DFT results

## monoclinic Si4Ge2CSn (space group Pm)
optB86b-vdW results
remark: doubtful: it includes the strain energy of another functional's geometry
enthalpy of mixing ΔH_mix from the Pm end members Si4Ge3Sn and Si4C3Sn: 18.08 meV/atom